Calculated properties

Within r²SCAN+rVV10, ZrO2 (polar orthorhombic, Pca2_1) co-doped with Y on 12.5% and Si on 6.25% of cation sites, with charge-compensating vacancies on 3.12% of the O sublattice (cell and ions relaxed to zero stress, single Zr26Y4Si2O62 SQS cell) is found to have a mean polar displacement of the anions from their fluorite sites of 0.229 Å.